Calculated properties

BPSG with an atomic ratio B:P:Si = 3:2:14 (modeled as Si28B6P4O75), reaction B-O + HCl → B-Cl + H-O of one molecule with one B-O bond, at one 1.38 Å bond picked as typical, with the attacked B bonded to 3 O, and the leaving O to 1 B and 1 P at an angle of 142° to the bond, with the molecule beside it, before it reacts by r²SCAN+rVV10 (remark: the glass is a bond-switching model) → distance of the departing oxygen atom from the attacked boron atom 1.38 Å, B–Cl_mol distance at the attacked B 4.37 Å, d(Cl_molecule–H_transferred) 1.29 Å, leaving O–transferred H separation 4.53 Å